First-principles data

RbCaYF₆ in P-6 by DFT-HSE06 -> formation energy -3.87 eV per atom
Cs3CoS3 in C2/c by DFT-r2SCAN -> formation energy -1.07 eV per atom
AgTeI in P4₁ by r2SCAN+rVV10 -> formation energy -0.15 eV per atom
barium thorium oxide in Imma by r2SCAN+rVV10 -> formation energy -3.67 eV per atom
ordered Rb₀.₅Na₀.₅FeO₂ in Pc by DFT-r2SCAN -> formation energy -1.75 eV per atom
CsBaBiThO₆ in F-43m by DFT-r2SCAN -> formation energy -2.48 eV per atom
FeRhIr in Cmcm by DFT-r2SCAN -> formation energy -0.10 eV per atom
Ni₂AlSi in P4/mmm by DFT-r2SCAN -> formation energy -0.54 eV per atom
potassium tetrafluoroferrate(III) in P-6m2 by r2SCAN+U -> formation energy -2.76 eV per atom
Y₃BiSe₆ in P2₁/m by r2SCAN+rVV10 -> formation energy -1.73 eV per atom
Ca₂Rh₂In in P4/mbm by DFT-r2SCAN -> formation energy -0.55 eV per atom
GaCr2WO8 in Imm2 by r2SCAN+U -> formation energy -2.18 eV per atom
BaRh5Ge3 in Cmcm by DFT-r2SCAN -> formation energy -0.57 eV per atom
WNi2Ir in Pmmn by DFT-r2SCAN -> formation energy -0.15 eV per atom
AuPS₄ in P-1 by r2SCAN+rVV10 -> formation energy -0.18 eV per atom
Ni₂₁Ga₂B₆ in Fm-3m by DFT-r2SCAN -> formation energy -0.29 eV per atom